Calculations on tetragonal GdO in P4/mmm, #123 with r²SCAN yield an atomic volume of 21.2 Å³ per atom.

Calculations on monoclinic Ga5Ge2 in Cm, #8 with r²SCAN yield an atomic volume of 23.1 Å³ per atom.

Calculations on orthorhombic GeMoSe5 in Immm, #71 with r2SCAN+rVV10 yield an atomic volume of 28.9 Å³ per atom.

Calculations on rhombohedral MnRu3Si4 in R3, #146 with r²SCAN yield an atomic volume of 12.9 Å³ per atom.

Calculations on V6Rh7Bi7 in R3 with LDA yield an atomic volume of 19.4 Å³ per atom.

Calculations on monoclinic Co2HMnO6 in Cm, #8 with r²SCAN yield an atomic volume of 8.3 Å³ per atom.

Calculations on orthorhombic Ge3Hf in Cmcm, #63 with r²SCAN yield an atomic volume of 19.1 Å³ per atom.

Calculations on half-Heusler GeHfPt in F-43m, #216 with r²SCAN yield an atomic volume of 19.2 Å³ per atom.

Calculations on triclinic FMoS4V in P-1, #2 with r2SCAN+rVV10 yield an atomic volume of 18.1 Å³ per atom.

Calculations on trigonal AlNS2Ti in P3m1, #156 with r2SCAN+rVV10 yield an atomic volume of 15.3 Å³ per atom.

With r²SCAN, we obtain for tetragonal AgF4NO in I4/m, #87 an atomic volume of 14.4 Å³ per atom.

With r²SCAN, we obtain for orthorhombic Ag3HfO5Rh in Cmc21, #36 an atomic volume of 13.9 Å³ per atom.